{"compound": "AsGa₂In₂P₂Sb", "space_group": "Pmm2, orthorhombic", "system": "superlattice with 1/1 periodicity", "method": "DFT-PBE", "average distance between Sb and its 4 nearest neighbours [angstrom]": 2.717}
{"compound": "AsGa₄PSb₂", "space_group": "Cm, monoclinic", "method": "DFT (LDA)", "remark": "doubtful: it includes the strain energy of another functional's geometry", "ΔHf [eV/atom]": -0.2}
{"compound": "MoNiCuAl intermetallic", "space_group": "Pmmm, orthorhombic", "method": "DFT-PBE", "remark": "doubtful: the average over energy may be far from the value at the Fermi level itself, and can even change the other way", "D(E) averaged from about 0.4 eV below to about 0.4 eV above EF [states/eV per atom]": 0.978}
{"compound": "molybdenum oxide (MoO₃)", "space_group": "P4/nmm, tetragonal", "method": "DFT-r2SCAN", "ΔHf [eV/atom]": -2.0, "observed": "MoO3 (molybdite, Pnma): formation enthalpy -745.2 kJ/mol, or -1.9308 eV/atom (298.15 K)"}
{"compound": "GeSi₇W₄", "space_group": "Imm2, orthorhombic", "method": "DFT-PBE", "remark": "doubtful: it includes the strain energy of another functional's geometry", "ΔHf [eV/atom]": -0.3}
{"compound": "Ga2TeSe", "system": "sheet, two layers, parallel, Te over a hollow", "method": "HSE06@PBE", "computed smallest direct gap [eV]": 1.654}
{"compound": "Pb₂SSe", "space_group": "P4/nmm, tetragonal", "system": "superlattice with 4/4 periodicity", "method": "DFT-PBE", "calculated density [g/cm³]": 7.621, "mean nearest-neighbour distance [angstrom]": 3.016, "a [angstrom]": 4.323, "length of lattice vector c [angstrom]": 24.50, "average distance between S and its 6 nearest neighbours [angstrom]": 3.038, "average distance between Se and its 6 nearest neighbours [angstrom]": 3.080}
{"compound": "BiSbSe₃", "system": "free-standing 2D crystal, bilayer, parallel stacking, Se over Sb", "method": "PBE+D4", "adhesion energy between the two layers [J/m2]": 0.325}
{"compound": "CdCl2", "system": "sheet, two layers, turned 180°, Cl over Cd", "method": "rev-vdW-DF2", "adhesion energy between the two layers [J/m2]": 0.182}
{"compound": "GeSi₂Sn", "space_group": "Pmm2, orthorhombic", "system": "superlattice with 2/2 periodicity", "method": "MACE-MPA-0 (machine-learned potential)", "V/N [Å³/atom]": 25}
{"compound": "lanthanum yttrium nickel carbide (LaYNi₂C₄)", "space_group": "Pmm2, orthorhombic", "system": "superlattice with 2/2 periodicity", "method": "r²SCAN+rVV10", "V/N [Å³/atom]": 13}
{"compound": "BiSSbTe₂", "system": "free-standing 2D crystal, 2L, θ = 180°, Te atop Sb", "method": "PBE+D3(BJ)", "a [angstrom]": 4.175, "mean nearest-neighbour distance [angstrom]": 2.962, "thickness between the outermost atoms [angstrom]": 16.85, "vertical separation of the two layer centers [angstrom]": 9.890}
{"compound": "TiWCo₄Al₂ intermetallic", "space_group": "P4/mmm, tetragonal", "system": "superlattice with 1/1 periodicity", "method": "PET-OMat-S (machine-learned potential)", "bulk modulus K [GPa]": 186}
{"compound": "molybdenum telluride (MoTe₂)", "system": "free-standing 2D crystal, bilayer, 180° twist, Te above a hollow site", "method": "DFT (LDA)", "VBM depth below vacuum [eV]": 5.1}
{"compound": "GeIrNi₂PtSi₃", "space_group": "Pm, monoclinic", "system": "superlattice with 1/1 periodicity", "method": "DFT-PBEsol", "ΔHf [eV/atom]": -0.6}
{"compound": "GeBi2Te4", "system": "sheet, two layers, turned 180°, Te over Te", "method": "DFT-HSE06", "remark": "doubtful: the step to a band edge, which was taken from another method's bands, may not hold here", "vacuum work function [eV]": 4.1}